Crystal & System & Theory & Remark & Result \\
\hline
amorphous In-Ga mixed oxide with a molar In-to-Ga ratio of 1:1 & Ga atom (bonded to 5 O at 1.87 to 2.06 Å), quenched, defect-free, sample ID 1 & r2SCAN & such values missed their lab check; a learned potential made the glass & nuclear quadrupole coupling constant C_Q of ⁷¹Ga 13.9 MHz; asymmetry parameter η of the electric field gradient tensor 0.57 \\
amorphous Ga-Zn mixed oxide with a molar Ga-to-Zn ratio of 5:1 & Ga atom (bonded to 4 O; 2.60 Å from the defect) at interstitial H (charge +1; as a hydroxyl; nearest metals Ga at 2.4 Å, Ga at 2.6 Å, Ga at 2.6 Å, Ga at 2.8 Å and Ga at 3.4 Å) & LAK on r2SCAN geometries & such values missed their lab check; a learned potential made the glass; includes a lasting rearrangement of the glass & nuclear quadrupole coupling constant C_Q of ⁷¹Ga 14.6 MHz \\
amorphous In-Ga-Zn-O (In:Ga:Zn = 2:2:1) & Ga atom (bonded to 4 O; 3.71 Å from the defect) (the lower in coupling of 2 such) at interstitial H (charge -1; as H on metal; nearest metals In at 1.9 Å, In at 1.9 Å, Zn at 3.0 Å, Ga at 3.3 Å and In at 3.4 Å) & LAK on r2SCAN geometries & such values missed their lab check; a learned potential made the glass; usually not the lowest form at this charge & nuclear quadrupole coupling constant C_Q of ⁷¹Ga -17.8 MHz \\
amorphous In-Ga-Zn oxide (In:Ga:Zn = 1:3:2) & Ga atom (bonded to 4 O; 3.40 Å from the defect) at an O vacancy (charge +2; the missing O was bonded to 1 In, 1 Ga and 1 Zn; nearest metals Zn at 2.4 Å, In at 2.5 Å, Ga at 2.8 Å, Zn at 3.1 Å and Zn at 3.3 Å) & HSE06 on r2SCAN geometries & such values missed their lab check; a learned potential made the glass; the sign means little, as η is near 1 & nuclear quadrupole coupling constant C_Q of ⁷¹Ga 24.1 MHz \\
amorphous-phase InGaZnO4 & Ga atom (bonded to 4 O; 3.12 Å from the defect) at an O vacancy holding two H (charge 0; as two H on metals; the missing O was bonded to 1 In, 1 Ga and 1 Zn; nearest metals Ga at 1.9 Å, Zn at 2.3 Å, In at 2.5 Å, Ga at 2.8 Å and Ga at 3.1 Å) & r2SCAN & such values missed their lab check; a learned potential made the glass; includes a lasting rearrangement of the glass & nuclear quadrupole coupling constant C_Q of ⁷¹Ga 16.8 MHz; asymmetry parameter η of the electric field gradient tensor 0.57 \\
amorphous In-Ga-Zn oxide (In:Ga:Zn = 1:3:6) & Ga atom (bonded to 4 O; 3.09 Å from the defect) at interstitial H (charge -1; as H on metal; nearest metals Ga at 1.6 Å, Zn at 1.9 Å, Zn at 2.6 Å, Ga at 2.7 Å and Ga at 3.1 Å) & r2SCAN & such values missed their lab check; a learned potential made the glass; usually not the lowest form at this charge; the sign means little, as η is near 1 & nuclear quadrupole coupling constant C_Q of ⁷¹Ga -9.7 MHz; asymmetry parameter η of the electric field gradient tensor 0.91 \\
amorphous In-Ga mixed oxide with a molar In-to-Ga ratio of 1:5 & Ga atom (bonded to 4 O; 3.33 Å from the defect) (the higher in coupling of 2 such) at an O vacancy (charge +2; the missing O was bonded to 3 Ga; nearest metals Ga at 2.0 Å, Ga at 2.1 Å, Ga at 2.5 Å, In at 3.0 Å and Ga at 3.3 Å) & LAK on r2SCAN geometries & such values missed their lab check; a learned potential made the glass & nuclear quadrupole coupling constant C_Q of ⁷¹Ga 17.1 MHz \\
amorphous In-Ga-Zn oxide (In:Ga:Zn = 2:3:1) & Ga atom (bonded to 4 O; 2.77 Å from the defect) at interstitial H (charge +1; as a hydroxyl; nearest metals Ga at 2.4 Å, Ga at 2.5 Å, Ga at 2.8 Å, Ga at 2.8 Å and In at 3.2 Å) & HSE06 on r2SCAN geometries & such values missed their lab check; a learned potential made the glass & nuclear quadrupole coupling constant C_Q of ⁷¹Ga 10.6 MHz \\
amorphous-phase Ga2O3 & Ga atom (bonded to 5 O; 3.86 Å from the defect) at interstitial H (charge -1; as H on metal; nearest metals Ga at 1.5 Å, Ga at 3.0 Å, Ga at 3.1 Å, Ga at 3.1 Å and Ga at 3.2 Å) & r2SCAN & such values missed their lab check; a learned potential made the glass; usually not the lowest form at this charge & nuclear quadrupole coupling constant C_Q of ⁷¹Ga 14.7 MHz; asymmetry parameter η of the electric field gradient tensor 0.83 \\
amorphous In-Ga-Zn-O (In:Ga:Zn = 5:1:3) & Ga atom (bonded to 4 O at 1.81 to 1.85 Å), quenched, defect-free, sample ID 1 & HSE06 on r2SCAN geometries & such values missed their lab check; a learned potential made the glass & nuclear quadrupole coupling constant C_Q of ⁷¹Ga -13.6 MHz \\
amorphous In-Ga-Zn oxide (In:Ga:Zn = 1:2:1) & Ga atom (bonded to 4 O; 2.78 Å from the defect) at interstitial H (charge +1; as a hydroxyl; nearest metals Ga at 2.4 Å, Zn at 2.7 Å, In at 2.7 Å, Ga at 2.8 Å and In at 3.0 Å) & HSE06 on r2SCAN geometries & such values missed their lab check; a learned potential made the glass & nuclear quadrupole coupling constant C_Q of ⁷¹Ga 15.1 MHz \\
amorphous In-Ga-Zn-O (In:Ga:Zn = 1:4:1) & Ga atom (bonded to 6 O; 2.55 Å from the defect) at an O vacancy holding two H (charge +2; as one H on metal and a hydroxyl; the missing O was bonded to 1 In and 2 Ga; nearest metals Ga at 1.6 Å, Ga at 2.0 Å, In at 2.6 Å, Ga at 3.2 Å and Ga at 3.3 Å) & r2SCAN & such values missed their lab check; a learned potential made the glass & nuclear quadrupole coupling constant C_Q of ⁷¹Ga 22.8 MHz; asymmetry parameter η of the electric field gradient tensor 0.43 \\
amorphous Ga-Zn oxide (Ga:Zn = 2:1) & Ga atom (bonded to 4 O; 3.52 Å from the defect) at an O vacancy holding one H (charge +1; as H on metal; the missing O was bonded to 3 Ga; nearest metals Ga at 1.8 Å, Ga at 2.0 Å, Ga at 2.3 Å, Zn at 3.2 Å and Ga at 3.3 Å) & r2SCAN & such values missed their lab check; a learned potential made the glass & nuclear quadrupole coupling constant C_Q of ⁷¹Ga 19.8 MHz; asymmetry parameter η of the electric field gradient tensor 0.26 \\
amorphous In-Ga-Zn-O (In:Ga:Zn = 2:1:1) & Ga atom (bonded to 4 O; 3.55 Å from the defect) at an O vacancy holding two H (charge +2; as one H on metal and a hydroxyl; the missing O was bonded to 2 Ga and 1 Zn; nearest metals Ga at 1.8 Å, Ga at 1.9 Å, Zn at 2.1 Å, Ga at 2.5 Å and Ga at 3.7 Å) & r2SCAN & such values missed their lab check; a learned potential made the glass & nuclear quadrupole coupling constant C_Q of ⁷¹Ga 17.6 MHz; asymmetry parameter η of the electric field gradient tensor 0.53 \\
amorphous In-Ga-Zn-O (In:Ga:Zn = 1:1:4) & Ga atom (bonded to 4 O; 3.43 Å from the defect) at an O vacancy holding one H (charge +1; as H on metal; the missing O was bonded to 1 In and 3 Zn; nearest metals Zn at 1.9 Å, Zn at 1.9 Å, Zn at 1.9 Å, In at 2.4 Å and Zn at 3.4 Å) & LAK on r2SCAN geometries & such values missed their lab check; a learned potential made the glass & nuclear quadrupole coupling constant C_Q of ⁷¹Ga -10.5 MHz \\
amorphous In-Ga-Zn oxide (In:Ga:Zn = 2:1:2) & Ga atom (neighbours O at 1.84, 1.87 and 1.87 Å; H at 1.57 Å; nearest metal In at 3.01 Å; 1.57 Å from the defect) at an O vacancy holding one H (charge +1; as H on metal; the missing O was bonded to 2 Ga and 1 Zn; nearest metals Ga at 1.8 Å, Zn at 2.1 Å, Ga at 2.3 Å, Zn at 2.9 Å and In at 3.2 Å) & r2SCAN & such values missed their lab check; a learned potential made the glass; the sign means little, as η is near 1 & nuclear quadrupole coupling constant C_Q of ⁷¹Ga 12.8 MHz; asymmetry parameter η of the electric field gradient tensor 0.98 \\
amorphous In-Ga oxide (In:Ga = 1:2) & Ga atom (bonded to 5 O; 3.72 Å from the defect) at interstitial H (charge -1; as H on metal; nearest metals Ga at 1.5 Å, Ga at 2.2 Å, Ga at 2.8 Å, Ga at 3.1 Å and Ga at 3.7 Å) & r2SCAN & such values missed their lab check; a learned potential made the glass; usually not the lowest form at this charge; includes a lasting rearrangement of the glass & nuclear quadrupole coupling constant C_Q of ⁷¹Ga -29.2 MHz; asymmetry parameter η of the electric field gradient tensor 0.48 \\
amorphous In-Ga mixed oxide with a molar In-to-Ga ratio of 3:1 & Ga atom (with a share of the trapped electrons; neighbours O at 1.94 and 1.94 Å; H at 1.76 Å; nearest metal In at 2.77 Å; 1.76 Å from the defect) at an O vacancy holding one H (charge -1; as H on metal; the missing O was bonded to 3 In and 1 Ga; nearest metals In at 2.1 Å, Ga at 2.2 Å, In at 2.5 Å, In at 2.7 Å and In at 3.7 Å) & LAK on r2SCAN geometries & such values missed their lab check; a learned potential made the glass; it may ionize in a larger cell; metals trap two of the electrons, and in HSE06 such forms are almost never as stable as charge +1 & nuclear quadrupole coupling constant C_Q of ⁷¹Ga -16.3 MHz; asymmetry parameter η of the electric field gradient tensor 0.17 \\
amorphous Ga-Zn mixed oxide with a molar Ga-to-Zn ratio of 1:1 & Ga atom (bonded to 4 O; 3.13 Å from the defect) at interstitial H (charge +1; as a hydroxyl; nearest metals Ga at 2.2 Å, Zn at 2.4 Å, Zn at 2.5 Å, Zn at 2.6 Å and Ga at 2.7 Å) & LAK on r2SCAN geometries & such values missed their lab check; a learned potential made the glass & nuclear quadrupole coupling constant C_Q of ⁷¹Ga -11.9 MHz \\